First-principles data

Hg$_6$Cd$_2$Se$_3$STe$_4$ [Pm] by HSE (remark: doubtful: it includes the strain energy of another functional's geometry) => energy of mixing from Hg3CdSe2Te2 and Hg3CdS2Te2 in the R3m structure -2.778 meV/atom